Computed values

Formula  System  Theory  Remark  Result
δ-Ni₂Si(100), Ni termination, with S in a subsurface interstitial site  cell axes with b < a < c, 1.9 S/nm², most stable site within the top 2.15 Å  BEEF-vdW on rescaled rev-vdW-DF2 geometries  the same calculation in rev-vdW-DF2 missed its lab check on pure metals; the clean slab may be magnetic; a host atom moved far off its site  absorption energy E_abs (S from gaseous H₂S minus H₂, negative values exothermic) 1.24 eV
H at a subsurface interstitial site of Si-terminated ZrSi₂(021)  axes c < a < b, 1.6 H atoms/nm², most stable site 2.58–5.16 Å below the surface  r2SCAN+rVV10 on rescaled rev-vdW-DF2 geometries  the same calculation in rev-vdW-DF2 missed its lab check on pure metals  dissolution energy of hydrogen (reference: 0.5 H₂ gas, negative means exothermic) 0.64 eV; ΔE vs. H(ads) 1.21 eV
subsurface interstitial F under the Rh(110) surface  1.6 F atoms/nm², most stable site 2.15 to 4.3 Å deep  RPBE on rescaled rev-vdW-DF2 geometries  the same calculation in rev-vdW-DF2 missed its lab check on pure metals  E_abs of F (gas ref. HF − 0.5 H₂, exothermic negative) 5.47 eV; ΔE vs. F(ads) 5.47 eV
interstitial B beneath the Al-terminated (110) surface of γ-TiAl  indices of the four-atom cell, 1.5 B atoms/nm², most stable site up to 2.15 Å deep  r2SCAN+rVV10 on rescaled rev-vdW-DF2 geometries  the same calculation in rev-vdW-DF2 missed its lab check on pure metals; the slab may have a lower magnetic state  energy change on absorbing one boron atom from BH₃ gas, leaving 3/2 H₂ in the gas phase (negative if energy is released) -1.00 eV; ΔE vs. B(ads) -0.67 eV
subsurface interstitial F under the Al-terminated NiAl(100) surface  1.5 F atoms/nm², most stable site 2.15 to 4.3 Å deep  RPBE on rescaled rev-vdW-DF2 geometries  the same calculation in rev-vdW-DF2 missed its lab check on pure metals; the clean slab may be magnetic  E_abs of F (gas ref. HF − 0.5 H₂, exothermic negative) 3.00 eV